Computed values

| Crystal | Case | Functional | Remark | Result |
|---|---|---|---|---|
| *BN(C(CH3)(NCH3))(CH3) dissociation to *Me-amd + *B on Ru(10-11) | Me-amd: N,N'-dimethylacetamidinate | r2SCAN+rVV10//rev-vdW-DF2 | the same calculation in rev-vdW-DF2 missed its lab check | activation energy (Ea) relative to the adsorbed reactant state 0.93 eV |
| surface step cyclo[CH(SiH3)CHCHCHCH]* → (Cp)* + SiH3* on the Ru/Si-terminated CsCl-type RuSi(110) surface | - | RPBE//rev-vdW-DF2 | it probably has a faster way to split | activation energy (Ea) relative to the adsorbed reactant state 0.90 eV; energy of the activated complex relative to the reactant in the gas phase 0.16 eV |
| the reaction cyclo[CCCHCHCH]* → CCHCHCHC* on Si-terminated TaSi2(10-12) | - | optB88-vdW//rev-vdW-DF2 | the same calculation in rev-vdW-DF2 missed its lab check; the surface itself rearranges | activation energy (Ea) relative to the adsorbed reactant state 1.11 eV |
| decomposition of adsorbed Co(PF3)4 to adsorbed Co(PF3)3 and adsorbed PF3 on Co/Si-terminated CoSi(100) | - | rev-vdW-DF2 | this method missed its lab check; the path may rise further; only an estimate, as no saddle converged | activation energy (Ea) relative to the adsorbed reactant state 0.22 eV |
| CH2CH(ads) → C2H2(ads) + H(ads) on NiSi(111) with mixed Ni/Si termination | - | r2SCAN+rVV10//rev-vdW-DF2 | the same calculation in rev-vdW-DF2 missed its lab check | activation energy (Ea) relative to the adsorbed reactant state 1.38 eV |
| reaction Ta(N(CH3)2)(NH3)* → Ta(HN(CH3)2)(NH2)* on N-terminated ε-TaN(10-11) | - | r2SCAN+rVV10//rev-vdW-DF2 | the same calculation in rev-vdW-DF2 missed its lab check | activation energy (Ea) relative to the adsorbed reactant state 0.90 eV |
| the reaction Al(CH3CH(CH2)CH3)2(acac)* → Al(CH3CH(CH2)CH3)2* + acac* on Al/Rh-terminated RhAl(110) | acac: acetylacetonate | RPBE//rev-vdW-DF2 | the barrier may be too low, as DFT didn't follow the whole path; DFT didn't follow the whole path; the reactant is unbound in this method, so this means little | activation energy (Ea) relative to the adsorbed reactant state 0.45 eV |
| formation of cyclo[C(CHC)CHCHCHCH]* and H* from cyclo[C(CHCH)CHCHCHCH]* on the Mo(110) facet | - | optB88-vdW//rev-vdW-DF2 | the same calculation in rev-vdW-DF2 missed its lab check | activation energy (Ea) relative to the adsorbed reactant state 0.63 eV |
| the reaction HCOOH* → HCOO* + H* on Rh(111) precovered with 6.0 Cl per nm² | 1.01 nm² cell | RPBE//rev-vdW-DF2 | the reactant is unbound in this method, so this means little | activation energy (Ea) relative to the adsorbed reactant state 0.65 eV |
| SiHN(CH3)2* dissociation to N(CH3)2* + SiH* on Si-terminated WSi2(112) (tetragonal phase) | - | rev-vdW-DF2 | this method missed its lab check; the surface itself rearranges | activation energy (Ea) relative to the adsorbed reactant state 0.07 eV |
| CCCC_ad → 2 C2_ad on Al/Ni-terminated NiAl(110) | - | RPBE//rev-vdW-DF2 | - | activation energy (Ea) relative to the adsorbed reactant state 0.80 eV |
| reaction Ti(N(CH3)2)3(NH3)(Cp)* → Ti(N(CH3)2)3(Cp)* + NH3* on N/Ti-terminated TiN(100) | - | rev-vdW-DF2 | this method missed its lab check; only an estimate, as no saddle converged | activation energy (Ea) relative to the adsorbed reactant state 0.31 eV |